DFT results

Within PBEsol on r2SCAN geometries, vanadium on the silicon site in IrSi in Pnma (rich limits from the elemental reference phases or the onset of spontaneous vacancy formation, neglecting secondary compound phases) (remark: not checked against measurements) is found to have a heat of solution of bulk vanadium at the Ir-rich limit of 0.16 eV and a heat of solution of bulk vanadium at the Si-rich limit of 1.61 eV.

H₂O on Si-terminated tetragonal WSi₂(112) in the presence of preadsorbed oxygen (14.5 × 10¹⁴ atoms/cm²) (1.24 nm² of surface per periodic cell) was studied in optB88-vdW//rev-vdW-DF2 (remark: the same calculation in rev-vdW-DF2 missed its lab check on clean surfaces; the surface itself rearranges; the layer rearranges into a higher form than its reference, and a lower one may exist; the layer has a lower arrangement that the search missed; may include a further rebuilding of the surface), where its surface binding energy of the adsorbate, Eb (negative if bound) equals -1.30 eV and its ΔE_ads relative to the clean surface (positive = weaker adsorption) equals -0.88 eV.

Within LC-ωPBE-D3(BJ)/SMD//B3LYP-D4, the SiF₃-CH₂OH cluster (modelling a low-k film, as deposited or after a plasma) undergoing Si-C bond cleavage by HF₂⁻ in water (explicit solvation by 3 further H2O, 1 mol dm⁻³ etchant, by an associative mechanism) (remark: this method missed its lab check) is found to have a Gibbs free energy barrier at 25 °C (largest rise from the reactants or any preceding minimum) of 111.5 kJ mol⁻¹ and a common logarithm of the transition-state theory (TST) rate per bond per second in 1 molar etchant at 25 °C of -6.7.

Within ωB97M-V//ωB97X-D3(BJ), the reactant complex of the gas-phase reaction MoH2Cp2 + SiF(OH)(OSiH3)2 → MoH(OSiF(OSiH3)2)Cp2 + H2 (singlet; second reactant: a molecular model of a silanol beside a fluoride; surface modeled: silica) (remark: not checked against measurements) is found to have a H − H(separated reactants) at 298 K of -49.4 kJ mol⁻¹.

Within r2SCAN, an O atom (bonded to 3 In and 1 Ga; 3.53 Å from the defect) at interstitial H (charge -1; as a hydroxyl; nearest metals Ga at 2.5 Å, In at 2.6 Å, In at 2.7 Å, Ga at 2.8 Å and In at 3.5 Å) in amorphous indium gallium oxide with an atomic In:Ga ratio of 2:1 (remark: not checked against measurements; a learned potential made the glass; it may ionize in a larger cell; metals trap two of the electrons, and in HSE06 such forms are almost never as stable as charge +1; without the cell's charged background, about 0.2 eV higher per unit of positive charge; with the core hole its sign may differ) is found to have an O 1s BE shift (initial state only) vs. mean O BE of the defect-free film of 0.34 eV and an O 1s BE shift (initial state only, same atom, defective minus pristine) of 0.14 eV.

cyclic CH₂CH₂CHCHCH adsorbed on Al-terminated Ni₂Al₃(101̄1) was studied in r2SCAN+rVV10//rev-vdW-DF2 (remark: the same calculation in rev-vdW-DF2 missed its lab check), where its formation energy referenced to gas-phase CH₄ and H₂ equals 4.19 eV.

SnS-structured monolayer SnGeSeTe with Ge and Te uppermost and Sn and Se lowermost (relaxed from a polar initial structure) was studied in LDA (remark: not checked against measurements), where its lattice parameter (armchair) equals 4.202 Å, its a_zigzag equals 4.171 Å, its thickness measured from the bottom atomic plane to the top atomic plane equals 2.87 Å, its ferroelectric displacement of the metal atoms in the armchair direction equals 0.124 Å, its in-plane polarization P_2D equals 158 pC/m and its step in the planar-averaged electrostatic potential, upper vacuum minus lower equals -0.311 V.

Within HISS, the •Si≡Si3 defect near the HfO₂/Si(001) interface (0.7 Å into the Si from interface 2, the lower (001) face of Si against HfO2, total charge 0, reaction: Si• + HF → Si-F + H) (remark: one path at one site in one model; a carrier stays in the bands, so the reacting atoms have another charge; not checked against measurements) is found to have an E(separated products) − E(separated reactants) of -0.26 eV.